crystal  case  theory  remark  result
methyl-terminated amorphous SiO2 with residual OH (2.8 Si-CH3 and 1.4 OH per nm²), a model of SiOCH  reaction O-[C3H9Si]* + RuCpEt(CO)2 → O-Ru(C5H5)(CO)2* + [C3H9Si]Et (RuCpEt(CO)2 = dicarbonyl(cyclopentadienyl)(ethyl)ruthenium) at a full inhibitor layer of (dimethylamino)trimethylsilane (bound by SiMe3(NMe2) + H* → SiC3H9* + C2H7N; 0.7 per nm²), 1.45 nm² supercell  rev-vdW-DF2//r2SCAN+rVV10  not checked against measurements; a higher saddle may lie on the way; a spectator ligand has slipped on or left its metal; one patch of a glass that a learned potential made; the slab may have a lower form  transition-state energy (relative to the separated reactants) 3.08 eV; activation barrier (from the adsorbed state) 3.65 eV
otherwise H-covered Si(110)  band of the bend of SiH bonded to Ge and two Si (2 modes per cell) at the reacting site before the step Cl* + H* → HCl(g) (at two bonded surface atoms (Ge-Cl and Ge-H)), 1.3 nm² cell  PBEsol  not checked against measurements; rough, from few k-points  infrared intensity (per cell, summed over both in-plane directions) 660 km/mol
a-HfO2 with a surface OH coverage of 6.7 per nm²  reaction Hthd → thd* + H* (by O-H scission; Hthd = 2,2,6,6-tetramethyl-3,5-heptanedione (enol)), 2.39 nm² supercell  r2SCAN+rVV10  not checked against measurements; one patch of a glass that a learned potential made; other bonds change too  reaction energy (from the separated reactants to the adsorbed products) -1.81 eV
InGaZnO4 (amorphous, low density, 4.75 g/cm³)  Ga atom (bonded to 4 O at 1.82 to 1.87 Å), quenched sample no. 2, free of defects  HSE06 on r2SCAN geometries  such values missed their lab check; a learned potential made the glass  quadrupole coupling C_Q of ⁷¹Ga 24.4 MHz
clean Mo(110)  reaction [C4H9S]* + TaCl5 → Cl* + [C4H9S]TaCl4* at a full inhibitor layer of butanethiol (bound by BuSH → C4H9S* + ½ H2; 5.9 per nm²), less one molecule per cell,, 1.54 nm² supercell  r2SCAN+rVV10  not checked against measurements; other bonds change too; the separated products may be too high  reaction energy (from the separated reactants to the separated products) 1.61 eV
clean Ru(0001)  (benzene)(1,3-cyclohexadiene)ruthenium adsorbed, lateral cell area 1.01 nm², under 10 Pa of gas  transition-state theory on optB88-vdW//r2SCAN+rVV10  not checked against measurements; crowded by its periodic images; the adsorbed molecule has a nearly broken bond  log10 of the equilibrium fractional coverage by the intact molecule, ignoring reactions (250 °C) 0.0
non-crystalline Si3N4 with 4.3 surface NH2 and 4.3 surface NH per square nanometer  reaction [C4H11N]* + MoO2Cl2 → [C4H11N]·MoO2Cl2 at a full inhibitor layer of butylamine (bound by BuNH2 → C4H11N*; 1.7 per nm²), less one molecule per cell,, 1.16 nm² supercell  HSE06-D3(BJ)//r2SCAN+rVV10  not checked against measurements; its edge-sharing tetrahedra may be unusually reactive; one patch of a glass that a learned potential made; the reference layer relaxed to a lower form; the slab has a lower form  transition-state energy (relative to the separated reactants) 0.28 eV; activation barrier (from the adsorbed state) 2.15 eV; reaction energy (from the separated reactants to the adsorbed products) -0.33 eV; reaction energy (from the separated reactants to the separated products) 0.86 eV